r²SCAN predicts that Cd₆Sn₂Se₆TeS (Imm2) has a calculated band gap of 0.0 eV. optB88-vdW predicts that GeSb₂Se₄ (I4̄m2) has a formation energy of -0.1 eV/atom. r²SCAN gives strontium orthostannate (P4₂/ncm) a lattice constant a of 5.781 Å, a lattice constant c of 12.54 Å, a density of 5.676 g/cm³, a mean distance to the nearest neighbour of 2.159 Å, a shortest distance from O to its first shell of neighbours of 2.044 Å and a longest distance from O to its first shell of neighbours of 2.067 Å. TM predicts that WO2 (I41/amd) (remark: doubtful: it includes the strain energy of another functional's geometry) has a formation energy of -1.7 eV/atom. As measured, WO2 (P21/c) has a formation enthalpy of -134 kcal/mol. GGA-PBEsol predicts that Mg2ZnHg4Te7 (R3m) has a formation energy of -0.4 eV/atom. LDA gives SnGeSSe3 (P21/m) (+4.5% biaxial strain in the (100) plane) (remark: doubtful: the gap is so narrow that the bands may be crossed or inverted) a calculated smallest direct gap of 0.078 eV. r²SCAN predicts that SnFeMn (Pnma) (remark: doubtful) has a shear modulus (Hill average) of 53.12 GPa, a Young's modulus (Hill average) of 134.8 GPa, a Poisson's ratio (Hill average) of 0.269, a longitudinal speed of sound in a polycrystal of 4.613 km/s, a transverse speed of sound in a polycrystal of 2.594 km/s and an elastic Debye temperature of 340.4 K. SOGGA predicts that Sn₄MgS₅ (I4/m) has a formation energy of -0.6 eV/atom.